| Formula | Case | Method | Remark | Defect level (-1/-2) above E<sub>V</sub> of 4H-SiC [eV] | Defect level (-2/-3) above E<sub>V</sub> of 4H-SiC [eV] |
|---|---|---|---|---|---|
| Si vacancy (V_Si) near the interface of SiO<sub>2</sub> with the polar basal faces of 4H-SiC | in 4H-SiC, 3.8 Å from C-face SiO<sub>2</sub>/4H-SiC(000-1) interface 2, site coordinated by 4 C | HISS | one site in one model; the same calculation in HSE06 missed its lab check | 2.87 | 3.37 |